Simulation summary

Cu2 Se2 Si1 Te2 Zn1 [Fmm2, orthorhombic] by GW (G0W0 from HSE06) -> computed bandgap 1.05 eV
ordered In0.5Al0.5N [P3m1, trigonal], +1.5% uniaxial deformation along [0001] by GGA-PBEsol -> a-axis length 3.295 angstrom, unit cell dimension c 5.530 angstrom, crystal density 5.422 g cm⁻³, mean NN distance 1.960 angstrom, shortest Al–neighbor distance in the first coordination shell 1.878 angstrom, maximum first-shell bond length around aluminum 1.985 angstrom
In5PAs4 [Imm2] by GGA-PBEsol -> mean atomic volume 27.7 Å^3/atom
SrCaNBr [P63mc] by r²SCAN (remark: doubtful) -> harmonic average of the effective mass of holes over crystal directions 3.173 mₑ
C2 Si1 Ta2 V1 [I4mm, tetragonal] by GGA-PBEsol -> (ρλ)_ab 15.81 10⁻¹⁶ Ω m², out-of-plane (c-axis) ρλ product 118.5 10⁻¹⁶ Ω m², Voigt-Reuss-Hill Poisson ratio ν_VRH 0.284, longitudinal sound speed in the polycrystalline material 5.925 km/s, shear sound speed (polycrystalline) 3.253 km/s, Debye temperature ΘD from the average sound velocity 461.9 K
Ca1 Zn1 [P4/mmm, tetragonal], lattice parameters set to EuZn values by HSE -> density of states N(E) averaged over approximately EF ± 0.4 eV 0.602 states/eV per atom, ω_max(Γ) of the simulation cell 152.0 cm^-1
Hf2Zr2O [P-3m1] by r²SCAN -> ΔEf -1.05 eV per atom
Ruddlesden–Popper LiLaTiO4 by CAM-B3LYP -> computed bandgap 7.19 eV